Simulation summary

TiAlB4 (P6/mmm), biaxially strained by +3% in the (11-20) plane by r2SCAN → mean density of states in a window of roughly ±0.4 eV centred on EF 0.202 states/eV per atom, E(ε) − E(0) 25.24 meV atom⁻¹, mean in-plane stress σ∥ (positive = tensile) 15.03 GPa
SnPtS4 (I4_1md) by HSE06 → mean density of states in a window of roughly ±0.4 eV centred on EF 0.198 states/eV per atom
Ti5NbIr6 (Immm), lattice parameters set to Ti5NbCo6 values by BEEF-vdW → mean density of states in a window of roughly ±0.4 eV centred on EF 0.572 states/eV per atom
W2Mo2CrN5 (P-6m2), P3m1 order with 18% unlike pairs by PBEsol → mean density of states in a window of roughly ±0.4 eV centred on EF 0.612 states/eV per atom, E_rel (reference: P3m1 ordering, 9% unlike pairs) 7.426 meV atom⁻¹
Cu3Ga3Se4Te2 (Cm) by rVV10 → mean density of states in a window of roughly ±0.4 eV centred on EF 0.503 states/eV per atom
Rh3Ni3Ru2Al8 (P4/mmm), +1% equibiaxial strain in (001), other strain components zero by HSE06 → mean density of states in a window of roughly ±0.4 eV centred on EF 0.246 states/eV per atom, E(ε) − E(0) 3.646 meV atom⁻¹, mean in-plane stress σ∥ (positive = tensile) 4.491 GPa
Pt3Pd4Ge4 (P3m1) by AM05 → mean density of states in a window of roughly ±0.4 eV centred on EF 0.299 states/eV per atom
Pt6In8Si (R-3) by r2SCAN+rVV10 → mean density of states in a window of roughly ±0.4 eV centred on EF 0.229 states/eV per atom
Fe3Ir5 (P2/m) by r2SCAN → mean density of states in a window of roughly ±0.4 eV centred on EF 0.781 states/eV per atom, maximum site-projected spin moment 3.180 μ_B
RuPd3Ir2Si3 (Amm2) by PBEsol → mean density of states in a window of roughly ±0.4 eV centred on EF 0.677 states/eV per atom
ThMn2Si2 (I4/mmm), parallel spin alignment by HSE06 → mean density of states in a window of roughly ±0.4 eV centred on EF 0.399 states/eV per atom, near-EF spin polarization -46.23 %, maximum site-projected spin moment 3.420 μ_B; vs experiment: ThMn2Si2 (tetragonal, I4/mmm): ordered moment = 1.75 μB (for Mn)
Li7Mn5O12 (P2/m) by optB86b-vdW → mean density of states in a window of roughly ±0.4 eV centred on EF 0.286 states/eV per atom, near-EF spin polarization -98.61 %, maximum site-projected spin moment 2.330 μ_B
TaW2AlC2 (P6_3/mmc) by PBEsol → mean density of states in a window of roughly ±0.4 eV centred on EF 0.497 states/eV per atom
Fe2Si (P4/mmm), spins ferromagnetic by PBEsol → mean density of states in a window of roughly ±0.4 eV centred on EF 0.731 states/eV per atom, near-EF spin polarization 27.39 %, maximum site-projected spin moment 2.601 μ_B
FeGa12 (Im-3), lattice parameters set to FeAl12 values by r2SCAN → mean density of states in a window of roughly ±0.4 eV centred on EF 0.332 states/eV per atom
Ca3Au2Zn2Sb4 (P-3m1) by PBEsol → mean density of states in a window of roughly ±0.4 eV centred on EF 0.140 states/eV per atom